Computed values

r²SCAN run on amorphous In-Ga-Zn oxide (In:Ga:Zn = 3:1:2), O atom (bonded to 4 In; 3.64 Å from the defect) at an O vacancy holding two H (charge +2; as one H on metal and a hydroxyl; the missing O was bonded to 1 In and 2 Zn; nearest metals Zn at 1.9 Å, Zn at 2.0 Å, In at 2.1 Å, In at 3.3 Å and Ga at 3.4 Å) (remark: such values missed their lab check; a learned potential made the glass) finished: quadrupole coupling C_Q of ¹⁷O = 2.94 MHz, field-gradient asymmetry η = 0.83
binary-encounter-Bethe (BEB) theory on G0W0 levels//ωB97X-D3(BJ) run on gaseous In(allyl), name: (allyl)indium (remark: not checked against measurements; a structure keeps a stray imaginary mode) finished: total electron-impact ionization cross section at 50 eV = 13.0 Å², total electron-impact ionization cross section at 70 eV = 13.4 Å², total electron-impact ionization cross section at 100 eV = 12.9 Å², total electron-impact ionization cross section at 200 eV = 10.2 Å², total electron-impact ionization cross section at 500 eV = 6.05 Å², total electron-impact ionization cross section at 1000 eV = 3.70 Å²
r2SCAN+rVV10 run on amorphous La2O3, reaction La-O + H2O → La-OH + H-O of one molecule with one La-O bond, at one 2.34 Å bond picked as typical, with the attacked La bonded to 7 O, and the leaving O to 4 La at angles of 96°, 102° and 102° to the bond (remark: a learned potential made the glass; the attacked bond doesn't fully break; the search may have missed a lower form) finished: calculated gap of the cell at Γ (in the product) = 3.85 eV
r²SCAN run on Si, Se(Si)–Ga(Si) center, net spin 0 μB at charge +1 and 1 μB at charge 0 (remark: depends on the cell's size; such values missed their lab check) finished: relaxation energy (charge +1, from the geometry of charge 0) = 0.03 eV, Huang Rhys factor (charge +1, from the geometry of charge 0) = 1.6, effective phonon energy (charge +1, along the +1/0 configuration coordinate) = 22 meV, relaxation energy (charge 0, from the geometry of charge +1) = 0.03 eV, Huang Rhys factor (charge 0, from the geometry of charge +1) = 1.5, effective phonon energy (charge 0, along the +1/0 configuration coordinate) = 20 meV